DFT results

| formula | space group | case | functional | remark | result |
|---|---|---|---|---|---|
| C2H5Cl | P2_1/c, No. 14 | 3 GPa | HSE06+D3(BJ) | - | calculated lowest direct bandgap 7.223 eV |
| Ga2TeS | R3m | -1% uniaxial strain along [1-100] | HSE06+D3 | - | mean transverse normal strain 0.236 % |
| MoSTe | Imma, No. 74 | - | PBEsol | - | density of electronic states g(E) within roughly 0.2 eV on either side of the Fermi level 0.748 states/eV per atom |
| AgCoO2 | R-3m, No. 166 | - | PET-MAD-S 1.6+D3(BJ) (machine-learned potential) | without LO-TO splitting | top zone-centre optical mode 572 cm⁻¹ |
| Y3AlO6 | R3, No. 146 | 6 GPa | AM05 | - | me* 0.64 mₑ |
| Li2GeBr4 | I4/mmm | - | MS0 | - | directional harmonic mean hole mass ⟨1/mh*⟩⁻¹ 0.179 mₑ |
| ScAgO2 | P63/mmc | - | r²SCAN-L | - | me* 0.60 mₑ |
| SrHg4Ge3 | P4/mmm, No. 123 | - | optB88-vdW | - | E_form -0.21 eV per atom |
| LaMnSb2 | P4/nmm, No. 129 | using the YMnSb2 cell parameters | PBEsol+DMFT | - | maximum long-time d-shell magnetic moment in the paramagnetic phase 3.320 μB; max. d-shell μ_inst 3.506 μB |
| Mo2S2SeTe | - | sheet, biaxial in-plane strain ε = +1.6% | r²SCAN+rVV10 | doubtful | electron affinity χ 4.56 eV |
| LiCoCl3 | Cmc2_1, No. 36 | ferromagnetic | HSE06+D3(BJ) | - | net magnetic moment μ 0.60 μB per atom |
| Y5Cu4Ga | P4/mmm, No. 123 | 2 GPa | r2SCAN | - | relative change in volume ΔV/V0 -2.537 % |
| SrYAuS3 | C2/m, No. 12 | - | PBEsol | - | GH 32.63 GPa; polycrystalline Young's modulus (Hill) 84.16 GPa; energy difference ΔE with respect to the P21/m phase 27.78 meV atom⁻¹; Poisson's ratio νH in the Hill approximation 0.290; polycrystalline longitudinal elastic wave velocity vl 4.349 km/s; polycrystalline transverse sound velocity 2.366 km/s |
| NiCu4Ag4 | I4/mmm | - | PBEsol | without LO-TO splitting | top zone-centre optical mode 220 cm⁻¹ |
| Ag4CuAuNb2Te8 | I-4m2, No. 119 | 1.5 GPa | revPBE0 | - | calculated lowest direct bandgap 2.501 eV |
| Mg2Pb2S2TeSe | Pm | - | r2SCAN | - | energy at which optical absorption first reaches 10 per micrometre 2.428 eV; reflectance at 589 nm 27.09 %; refractive index at 589 nm 3.171; refractive index at 193 nm 1.654; extinction coefficient κ (λ = 193 nm) 1.569 |